[LDA on r2SCAN+rVV10 geometries] free-standing (001) slab of tetragonal (P42/nmc) ZrO2 with 6 cation layers, indexed in a 3.6 × 3.6 × 5.2 Å basis, double-sided H2O adsorption, 3 per side per 26 Å² cell (remark: the same calculation in r2SCAN+rVV10 missed its lab check; the film left that phase as it relaxed, and what it became depends on the search): E_ads per H2O on the clean slab (negative if exothermic) = -1.447 eV